First-principles data

Crystal & Space group & Case & Theory & Remark & Formation energy from the elements [eV atom⁻¹] \\
\hline
Ti$_{2}$MoSiGe$_{5}$ & C2 & - & RPA@r²SCAN & - & -0.32 \\
Rh$_{2}$GaAs & Pmc2$_{1}$ & - & HSE06 & - & -0.76 \\
C$_{5}$H$_{6}$N$_{2}$O$_{5}$ & P$\bar{1}$ & - & LDA & doubtful: it includes the strain energy of another functional's geometry & -0.89 \\
ZrV$_{2}$C$_{2}$ & R$\bar{3}$m & - & r2SCAN & - & -0.66 \\
W$_{2}$VS$_{4}$Te$_{2}$ & P3m1 & - & HSE06+D3(BJ) & doubtful: it includes the strain energy of another functional's geometry & -0.69 \\
rhombohedral cadmium metastannate & - & - & LDA & doubtful: it includes the strain energy of another functional's geometry & -1.81 \\
SrCd$_{2}$H$_{6}$ & C2/m & - & r2SCAN & - & -0.04 \\
LiCuHgSiS$_{4}$ & I$\bar{4}$ & - & LDA & - & -0.75 \\
NaRhAs & P2$_{1}$3 & - & PBEsol & - & -0.21 \\
Ti$_{2}$PtSiGe & I4/m & - & r²SCAN+SOC & doubtful: it includes the strain energy of another functional's geometry & -0.81 \\
LaB4C4 & P-6m2 & - & PBEsol+D3(BJ) & - & -0.02 \\
AgGa$_{3}$AsPSe$_{2}$ & P2 & P2 ordering & PET-OMAD-S (machine-learned potential) & - & -0.37 \\
C$_{18}$H$_{10}$Se$_{4}$ & P$\bar{1}$ & - & rVV10 & - & 0.06 \\
Rb$_{2}$AgNbO$_{4}$ & I$\bar{4}$2m & - & vdW-DF2 & - & -2.16 \\
Nb$_{2}$Ga & I4/mmm & - & RPA@r²SCAN & - & -0.25 \\
Hf$_{2}$MnOs$_{3}$ & R$\bar{3}$m & - & PET-OMat-S (machine-learned potential) & - & -0.41 \\
Li$_{3}$Sn & Fm$\bar{3}$m & - & PET-MAD-S 1.6 (machine-learned potential) & - & -0.42 \\
ordered AlSb$_{0.6}$As$_{0.4}$ & C2 & - & PBEsol & - & -0.23 \\
Ta$_{2}$MoWN$_{2}$ & P2$_{1}$/m & - & PBEsol & - & -0.88 \\
MgHf$_{3}$Ir$_{2}$NiIn$_{2}$ & Amm2 & - & HSE06 & - & -0.66 \\
Li2TlICl2 & I-42m & - & AM05 & doubtful: it includes the strain energy of another functional's geometry & -1.33 \\
RbYSe$_{2}$ & R$\bar{3}$m & - & PBEsol & - & -1.76 \\
Sn$_{2}$HfSiO$_{6}$ & R3 & - & HSE06 & doubtful: it includes the strain energy of another functional's geometry & -2.38 \\
ZnAlSbSe & R3m & - & r2SCAN & - & -0.53 \\
Ca$_{2}$Zr$_{2}$N$_{5}$ & P4/mmm & - & PBEsol & - & -0.88 \\
Bi$_{2}$Se$_{2}$S & R3m & - & LDA & - & -0.38 \\
LaScO3 & Imma & - & HSE06 & doubtful: it includes the strain energy of another functional's geometry & -3.72 \\
Eu$_{2}$NiHg$_{10}$ & I4/mmm & - & PBE+U & - & -0.14 \\
ZrNb$_{2}$N & P4/nmm & - & r2SCAN & - & -0.93 \\
ScSeCl & Pmmn & - & MACE-MPA-0+D3(BJ) (machine-learned potential) & - & -2.00 \\
Cu$_{2}$SiTe$_{4}$ & I$\bar{4}$2m & - & HSE06 & doubtful: it includes the strain energy of another functional's geometry & -0.06 \\
InBiSe2 & R3m & R3m order with 55% unlike pairs & PBEsol & - & -0.32 \\